HfO$_2$/SiO$_2$ on strained Si$_{0.75}$Ge$_{0.25}$(001) with the in-plane lattice constant of Si, N on Si's site with added H (charge 0; 3.2 Å into the Si0.75Ge0.25 from the Si0.75Ge0.25/SiO2 interface at the channel's upper face; nearest its centre are H at 1.0 Å, N at 1.0 Å and Si at 2.1 Å) in a stack / PBEsol on HSE06 geometries (remark: atoms' shifts narrowly missed their lab check; one small model of the interface; the alloy is an ordered stand-in) / defect-induced Si 2p BE shift in the initial-state approximation (one atom, 2.1 Å from the defect center) 0.82 eV / defect-induced Si 2p BE shift without final-state effects (mean of 2 atoms 2.2 Å from the defect center) 0.84 eV / defect-induced Si 2p BE shift in the initial-state approximation (one atom, 2.5 Å from the defect center) -0.51 eV / defect-induced Ge 2p BE shift without final-state effects (mean of 3 atoms 3.6 Å from the defect center) 0.05 eV / defect-induced Si 2p BE shift without final-state effects (mean of 2 atoms 3.7 Å from the defect center) 0.18 eV / initial-state Si 2p BE shift due to the defect for the atom with the lower of 2 distinct values 3.8 Å from its center -0.12 eV